* ordered CdAs0.5P1.5 in #5: LDA shear modulus (Hill average) 28.06 GPa, Young's modulus (Hill average) 71.89 GPa, highest zone-centre vibration of the computed cell 448.2 cm⁻¹, energy of mixing from CdAs2 and CdP2 in the I4122 structure 9.494 meV/atom, Poisson's ratio (Hill average) 0.281, longitudinal speed of sound in a polycrystal 4.314 km/s
* wurtzite AlAs, (11-20) face, film 8.0 angstroms in thickness: PBEsol mean distance to the nearest neighbour 2.429 Å, distance between the film's outermost nuclei 6.461 Å, shortest distance between two atoms 2.410 Å
* ordered Si0.5Ge0.5 in #156, neutral H interstitial, supercell of 32 atoms, under germanium-rich conditions: PBEsol formation energy 1.5 eV
* WSeTe in #186, neutral Te-on-Se antisite, calculated in a cell of 24 atoms: r2SCAN+D3(BJ) mean outward shift of the defect site's first shell of neighbours 0.054 Å, largest shift of a host atom 0.054 Å